Simulation summary

According to PBEsol at r²SCAN's lattice, the H–Zn complex (H_i–Zn_Si) in diamond cubic silicon in Fd-3m (charge 0, C1 but nearly Cs symmetry, local vibrational mode: the highest of 2, mainly a stretch of Si-H) (remark: rough, as the stretch pulls hard on its neighbours) has a harmonic vibrational frequency (64-site supercell, single k-point) of 1873 1/cm.
At the hybrid DFT (HSE06) level, a Ge dangling bond (backed by two Ge and one Si) near the interface of SiO2 on relaxed Si0.25Ge0.75(001) (0.5 Å into the Si0.25Ge0.75 from interface 2, total charge 0, reaction: Ge• + H2 → Ge-H + H) (remark: one path at one site in one model; the released atom ends up bonded, not free; this method missed its lab check) shows a transition-state energy relative to the isolated neutral dangling bond and gas-phase H2 of 1.06 eV, a final-state energy relative to the isolated neutral dangling bond and gas-phase H2 of 0.03 eV and a reaction energy for infinitely separated reactants and products of 1.26 eV.